Computed values

Formula & Case & Method & Remark & Result \\
\hline
P in place of Cu at the metastable CSL interface of Al-terminated θ-CuAl$_{2}$ (001) and N-terminated TaN (0001) in the WC structure type & solute occupying an Cu site 2.4 Å from the interface plane, one per 1.08 nm², surface cells matched 3:15, rotated by 15°, TaN strained 0.1% and -3.7% & r2SCAN & not checked against measurements; an idealized interface, with no sites tried inside the TaN; the clean interface may be only metastable; a lower structure may exist; the solute relaxes over 1 Å off that site & ΔE$_{seg}$ from a substitutional site in bulk CuAl$_{2}$ (negative = attractive) -0.83 eV \\
Ag_Cu substitutional defect at the (112) symmetric [1-10]-tilt grain boundary in θ-CuAl$_{2}$ & one impurity atom per 0.83 nm² & r2SCAN & not checked against measurements & min E$_{seg}$ vs. substitutional solute in bulk CuAl$_{2}$ (E$_{seg}$ < 0: segregation favored) -0.44 eV \\
substitutional Ag on the Cu sublattice at the Al-terminated θ-CuAl$_{2}$(001)/TiN(001) coincidence interface & 1 solute per 0.72 nm², 1:4 surface unit cell match, twist angle 0°, TiN strain 0.3% and 0.3% & RPBE & not checked against measurements; an idealized interface, with no sites tried inside the TiN & min E$_{seg}$ vs. substitutional solute in bulk CuAl$_{2}$ (E$_{seg}$ < 0: segregation favored) -0.20 eV \\